the gas-phase protolysis NiCp(NO) + N2H4 → Ni(NH2NH)(NO) + CpH by transition-state theory with Eckart tunneling on PBE0-D3(BJ)//ωB97X-D3(BJ) (remark: the same calculation in ωB97M-V missed its lab check on rates; spin-contaminated) -> log10(k_∞/cm³ molecule⁻¹ s⁻¹) at 100 °C -30.5, log10(k_∞/cm³ molecule⁻¹ s⁻¹) at 200 °C -26.7, log10(k_∞/cm³ molecule⁻¹ s⁻¹) at 300 °C -24.3, log10(k_∞/cm³ molecule⁻¹ s⁻¹) at 400 °C -22.6
gas-phase proton-transfer reaction AlF3 + PH3 → Al(PH2)F2 + HF by transition-state theory with Eckart tunneling on ωB97M-V//ωB97X-D3(BJ) (remark: this method missed its lab check on rates) -> log10(k_∞/cm³ molecule⁻¹ s⁻¹) at 100 °C -26.5, log10(k_∞/cm³ molecule⁻¹ s⁻¹) at 200 °C -23.6, log10(k_∞/cm³ molecule⁻¹ s⁻¹) at 300 °C -21.6, log10(k_∞/cm³ molecule⁻¹ s⁻¹) at 400 °C -20.2
bimolecular gas-phase exchange Hf(C2H5)Cl3 + Zn(C2H5)2 → Hf(C2H5)2Cl2 + Zn(C2H5)Cl by transition-state theory with Eckart tunneling on PBE0-D3(BJ)//ωB97X-D3(BJ) (remark: not checked against measurements; a lower saddle may exist; part of the path wasn't followed, so the barrier may be higher; overstated, as the saddle lies below the reactants) -> log10(k_∞/cm³ molecule⁻¹ s⁻¹) at 100 °C -16.6, log10(k_∞/cm³ molecule⁻¹ s⁻¹) at 200 °C -16.5, log10(k_∞/cm³ molecule⁻¹ s⁻¹) at 300 °C -16.4, log10(k_∞/cm³ molecule⁻¹ s⁻¹) at 400 °C -16.3
the gas-phase abstraction Rh(C2H4)2(acac) + Cl → Rh(CH3C(O)CHC(CH2)O)(C2H4)2 + HCl, acac: acetylacetonate by transition-state theory with Eckart tunneling on r2SCAN-D4//ωB97X-D3(BJ) (remark: not checked against measurements; a lower saddle may exist; the pair may be trapped as a complex) -> log10(k_∞/cm³ molecule⁻¹ s⁻¹) at 100 °C -9.4, log10(k_∞/cm³ molecule⁻¹ s⁻¹) at 200 °C -9.4, log10(k_∞/cm³ molecule⁻¹ s⁻¹) at 300 °C -9.3, log10(k_∞/cm³ molecule⁻¹ s⁻¹) at 400 °C -9.3
gas-phase ligand exchange Rh(EtCp)(chd) + Al(CH3)3 → Rh(CH3)(chd) + Al(EtCp)(CH3)2, chd: 1,3-cyclohexadiene by transition-state theory with Eckart tunneling on PW6B95-D3(BJ)//ωB97X-D3(BJ) (remark: not checked against measurements; in ωB97M-V at 300 °C it's limited by the products' separation, so only an upper bound) -> log10(k_∞/cm³ molecule⁻¹ s⁻¹) at 100 °C -33.0, log10(k_∞/cm³ molecule⁻¹ s⁻¹) at 200 °C -27.7, log10(k_∞/cm³ molecule⁻¹ s⁻¹) at 300 °C -24.2, log10(k_∞/cm³ molecule⁻¹ s⁻¹) at 400 °C -21.7
protolysis reaction ReCl5(g) + (CH3)2NNH2(g) → Re(CH3N(CH3)NH)Cl4(g) + HCl(g) by transition-state theory with Eckart tunneling on PBE0-D3(BJ)//ωB97X-D3(BJ) (remark: the same calculation in ωB97M-V missed its lab check on rates; overstated, as the saddle lies below the reactants; strong spin-orbit coupling is left out) -> log10(k_∞/cm³ molecule⁻¹ s⁻¹) at 100 °C -9.5, log10(k_∞/cm³ molecule⁻¹ s⁻¹) at 200 °C -9.5, log10(k_∞/cm³ molecule⁻¹ s⁻¹) at 300 °C -10.0, log10(k_∞/cm³ molecule⁻¹ s⁻¹) at 400 °C -10.6
gas-phase CpH elimination CpRh(CO)2 + CH3CH2OH → Rh(CH3CH2O)(CO)2 + HCp by transition-state theory with Eckart tunneling on PBE0-D3(BJ)//ωB97X-D3(BJ) (remark: the same calculation in ωB97M-V missed its lab check on rates) -> log10(k_∞/cm³ molecule⁻¹ s⁻¹) at 100 °C -30.3, log10(k_∞/cm³ molecule⁻¹ s⁻¹) at 200 °C -26.2, log10(k_∞/cm³ molecule⁻¹ s⁻¹) at 300 °C -24.1, log10(k_∞/cm³ molecule⁻¹ s⁻¹) at 400 °C -22.7
gas-phase proton-transfer reaction Pt(CH3)2(CO)2 + CH3OH → Pt(CH3O)(CH3)(CO)2 + CH4 by transition-state theory with Eckart tunneling on PW6B95-D3(BJ)//ωB97X-D3(BJ) (remark: the same calculation in ωB97M-V missed its lab check on rates) -> log10(k_∞/cm³ molecule⁻¹ s⁻¹) at 100 °C -37.5, log10(k_∞/cm³ molecule⁻¹ s⁻¹) at 200 °C -32.8, log10(k_∞/cm³ molecule⁻¹ s⁻¹) at 300 °C -29.6, log10(k_∞/cm³ molecule⁻¹ s⁻¹) at 400 °C -27.3
bimolecular gas-phase exchange In(CH3)3 + SnCl4 → In(CH3)2Cl + Sn(CH3)Cl3 by transition-state theory with Eckart tunneling on PBE0-D3(BJ)//ωB97X-D3(BJ) (remark: not checked against measurements) -> log10(k_∞/cm³ molecule⁻¹ s⁻¹) at 100 °C -17.1, log10(k_∞/cm³ molecule⁻¹ s⁻¹) at 200 °C -16.7, log10(k_∞/cm³ molecule⁻¹ s⁻¹) at 300 °C -16.5, log10(k_∞/cm³ molecule⁻¹ s⁻¹) at 400 °C -16.2
gas-phase proton-transfer reaction BBr3 + PH3 → BBr2PH2 + HBr by transition-state theory with Eckart tunneling on PW6B95-D3(BJ)//ωB97X-D3(BJ) (remark: the same calculation in ωB97M-V missed its lab check on rates) -> log10(k_∞/cm³ molecule⁻¹ s⁻¹) at 100 °C -27.4, log10(k_∞/cm³ molecule⁻¹ s⁻¹) at 200 °C -24.3, log10(k_∞/cm³ molecule⁻¹ s⁻¹) at 300 °C -22.3, log10(k_∞/cm³ molecule⁻¹ s⁻¹) at 400 °C -20.8
bimolecular gas-phase exchange MoBr4 + SiH2I2 → MoBr3I + SiH2BrI by transition-state theory with Eckart tunneling on ωB97M-V//ωB97X-D3(BJ) (remark: not checked against measurements) -> log10(k_∞/cm³ molecule⁻¹ s⁻¹) at 100 °C -25.3, log10(k_∞/cm³ molecule⁻¹ s⁻¹) at 200 °C -23.2, log10(k_∞/cm³ molecule⁻¹ s⁻¹) at 300 °C -21.7, log10(k_∞/cm³ molecule⁻¹ s⁻¹) at 400 °C -20.7
gas-phase ligand exchange MoHCp(CO)3 + SiH3N(CH3)2 → Mo(N(CH3)2)Cp(CO)3 + SiH4 by transition-state theory with Eckart tunneling on ωB97M-V//ωB97X-D3(BJ) (remark: not checked against measurements; part of the path wasn't followed, so the barrier may be higher) -> log10(k_∞/cm³ molecule⁻¹ s⁻¹) at 100 °C -51.3, log10(k_∞/cm³ molecule⁻¹ s⁻¹) at 200 °C -43.9, log10(k_∞/cm³ molecule⁻¹ s⁻¹) at 300 °C -39.1, log10(k_∞/cm³ molecule⁻¹ s⁻¹) at 400 °C -35.6